Computed values

crystal; symmetry; case; functional; remark; result
Te2SO7; Pmn21; vacant Te site (Vac_Te); r²SCAN+rVV10 with HSE06 band edges; From another starting structure this defect rearranged the whole cell, so a lower form exists, its energies are upper limits, and its levels may be wrong; "unpaired electrons (charge +2) 0.00; unpaired electrons (charge +1) 1; unpaired electrons (charge -1) 1; unpaired electrons (charge -2) 0.00; unpaired electrons (charge -4) 0.00"
A-type lanthanum oxide; -; Ir dopant on a La site (Ir_La); r²SCAN with HSE06 band edges; -; unpaired electrons (charge -2) 0.00
Al4TiO8; C2/m; N dopant on an O site (N_O), on the 4i (0.44, 0, 0.08) site; r²SCAN with HSE06 band edges; further charges may be stable; "unpaired electrons (charge 0) 1; unpaired electrons (charge -1) 0.00"
olivine-type Mg2GeSe4; -; Ge antisite on the Se site (Ge_Se), 8d site (0.17, 0.52, 0.25); r²SCAN with HSE06 band edges; -; "unpaired electrons (charge +3) 1; unpaired electrons (charge +2) 0.00; unpaired electrons (charge 0) 2; unpaired electrons (charge -1) 1; unpaired electrons (charge -2) 0.00"
YAlTeO6; P-31c; N dopant on an O site (N_O); r²SCAN with HSE06 band edges; further charges may be stable; "unpaired electrons (charge +3) 0.00; unpaired electrons (charge +2) 1; unpaired electrons (charge 0) 1; unpaired electrons (charge -1) 0.00"
BaSrZn2O2Se2; P3m1; vacant Ba site (Vac_Ba); r²SCAN with HSE06 band edges; -; "unpaired electrons (charge -1) 1; unpaired electrons (charge -2) 0.00"
zirconium titanate (ZrTiO4); P2/c; vacant Ti site (Vac_Ti); r²SCAN with HSE06 band edges; -; "unpaired electrons (charge +4) 2; unpaired electrons (charge +2) 0.00; unpaired electrons (charge +1) 1; unpaired electrons (charge 0) 0.00; unpaired electrons (charge -4) 0.00"
Ge8Te7Se; R3m; Te antisite on the Ge site (Te_Ge), site 3a: 0 0 0.5; r²SCAN+rVV10 with HSE06 band edges; further charges may be stable; "unpaired electrons (charge +1) 1; unpaired electrons (charge -2) 0.00"
WMoSe2S2; P-6m2; Cr on W's site; r²SCAN+rVV10 with HSE06 band edges; -; "unpaired electrons (charge 0) 0.00; unpaired electrons (charge -1) 1"
PbB4O7; Pmn21; B vacancy, site 4b at 0.25 0.82 0.97; r²SCAN with HSE06 band edges; further charges may be stable; "unpaired electrons (charge +3) 0.00; unpaired electrons (charge +1) 0.00; unpaired electrons (charge -1) 0.00; unpaired electrons (charge -2) 1; unpaired electrons (charge -3) 0.00"
magnesium silicon phosphide (MgSiP2); Pna21; Si antisite on the P site (Si_P), site 4a: 0.1 0.15 0.4; r²SCAN with HSE06 band edges; -; "unpaired electrons (charge +1) 0.00; unpaired electrons (charge 0) 1; unpaired electrons (charge -1) 0.00"
Mg6SeS5; C2/m; S antisite on the Se site (S_Se); r²SCAN with HSE06 band edges; -; "unpaired electrons (charge +1) 1; unpaired electrons (charge 0) 0.00"